ordered AgCuAl0.5In0.5GaSe2Te2 (C2)
functional: r2SCAN
hole mass (harmonic mean over directions): 0.232 m_e
energy of mixing from AgCuAlGaSe2Te2 and AgCuInGaSe2Te2 in the C2 structure: 3.763 meV/atom

ordered In0.5Ga0.5S0.5Te0.5 (P-3m1)
functional: r2SCAN+D3(BJ)
remark: doubtful: the gap is so narrow that the bands may be inverted
hole mass (harmonic mean over directions): 0.226 m_e

NaHgF3 (R3c)
functional: r2SCAN+D3(BJ)-ATM
remark: doubtful
hole mass (harmonic mean over directions): 3.011 m_e

ScSeCl (Pmmn), isolated sheet, layer count 2
functional: LDA
hole mass (harmonic mean over directions): 0.326 m_e